Calculated properties

We ran DFT-PBEsol on BiAgZn2O4 in Pmc2_1, no. 26 and found that its formation energy per atom is -0.89 eV atom⁻¹. We ran SevenNet-0 (machine-learned potential) on NaInS in P4/mmm, no. 123 and found that its formation energy per atom is -0.51 eV atom⁻¹. When HfCoBaO4 in I4mm, no. 107 is calculated with DFT-PBEsol, the formation energy per atom is -2.43 eV atom⁻¹. When Ni6TaZr6B8 in P6/m, no. 175 is calculated with DFT-PBE, the formation energy per atom is -0.66 eV atom⁻¹. When ZrTiSr2O6 in Fm-3m, no. 225 is calculated with MACE-MPA-0 (machine-learned potential), the formation energy per atom is -3.32 eV atom⁻¹. We ran MACE-MPA-0 (machine-learned potential) on BaSrGe2S6 in P-6m2 and found that its formation energy per atom is -0.89 eV atom⁻¹. We ran DFT (LDA) on LaTe2 in Pa-3, no. 205 (remark: doubtful: it includes the strain energy of another functional's geometry) and found that its formation energy per atom is -0.99 eV atom⁻¹. We ran DFT (LDA) on Zr2SeTe3 in P-3m1, no. 164 (P-3m1 order with 20% unlike pairs) (remark: doubtful: it includes the strain energy of another functional's geometry) and found that its formation energy per atom is -0.92 eV atom⁻¹. When GaP in R-3m, no. 166 is calculated with DFT-r2SCAN (remark: doubtful: it includes the strain energy of another functional's geometry), the formation energy per atom is -0.37 eV atom⁻¹. Experiment gives GaP (cubic, F-43m) a formation enthalpy of -102 kJ/mol. When B2NAs in P-6m2, no. 187 is calculated with DFT (LDA), the formation energy per atom is 0.61 eV atom⁻¹. When Nb2BiKO6 in P4/mmm, no. 123 is calculated with SevenNet-l3i5 (machine-learned potential), the formation energy per atom is -2.03 eV atom⁻¹. When Re2Co2O7 in R-3m, no. 166 is calculated with PBE+U, the formation energy per atom is -1.53 eV atom⁻¹. We ran DFT-PBEsol on InGa2P2Sb in P3m1 and found that its formation energy per atom is -0.13 eV atom⁻¹. When In3SbAs2 in P3m1, no. 156 is calculated with PET-OMAD-S (machine-learned potential), the formation energy per atom is -0.14 eV atom⁻¹. When ScGaLu2O6 in P-6m2, no. 187 is calculated with MACE-MPA-0+D3(BJ) (machine-learned potential), the formation energy per atom is -3.42 eV atom⁻¹. We ran DFT-r2SCAN on Ag7CuO4 in R-3m, no. 166 (remark: doubtful) and found that its formation energy per atom is -0.23 eV atom⁻¹. When Mn2CaGe2 in I4/mmm, no. 139 is calculated with DFT-PBE, the formation energy per atom is -0.35 eV atom⁻¹. We ran PET-OMat-S (machine-learned potential) on NaLaSn2S6 in P4/mmm and found that its formation energy per atom is -0.75 eV atom⁻¹. We ran MACE-MPA-0 (machine-learned potential) on TiSnPb2O6 in Pmm2, no. 25 and found that its formation energy per atom is -2.00 eV atom⁻¹. We ran DFT-PBE on TlAl3Mg10 in Cm, no. 8 and found that its formation energy per atom is 0.00 eV atom⁻¹. We ran PBE+D3(BJ) on Mo2S3Se in P-3m1 and found that its formation energy per atom is -0.92 eV atom⁻¹. When AlBNSb in P-6m2 is calculated with PBE+D3(BJ), the formation energy per atom is 0.33 eV atom⁻¹. We ran DFT-PBE on Ru3Ir in R-3m, no. 166 and found that its formation energy per atom is 0.05 eV atom⁻¹. When HfSiO4 in P2, no. 3 is calculated with DFT-PBEsol, the formation energy per atom is -3.10 eV atom⁻¹. Experiment gives HfSiO4 (hafnon (zircon structure), I41/amd) a formation enthalpy of -2050.6 kJ/mol (298 K, drop solution calorimetry). When TiNbCo4Al2 in P4/mmm is calculated with PET-OMat-S (machine-learned potential), the formation energy per atom is -0.53 eV atom⁻¹. When Bi2Li3Na3 in P3m1, no. 156 is calculated with DFT-PBE, the formation energy per atom is -0.42 eV atom⁻¹. We ran DFT-PBEsol on Ni7Au in Fm-3m and found that its formation energy per atom is 0.08 eV atom⁻¹. We ran DFT-PBE on Ga5Co2Ru3 in R-3m, no. 166 and found that its formation energy per atom is -0.26 eV atom⁻¹. When WSiC2 in P63mc is calculated with PET-OMat-S (machine-learned potential), the formation energy per atom is 0.28 eV atom⁻¹. We ran DFT-PBE on NbTaLi2S6 in R3, no. 146 and found that its formation energy per atom is -0.96 eV atom⁻¹. When MgZn2O3 in Imm2 is calculated with PBE+D3, the formation energy per atom is -1.84 eV atom⁻¹. We ran LAK on CSiO4 in F-43m and found that its formation energy per atom is -1.80 eV atom⁻¹.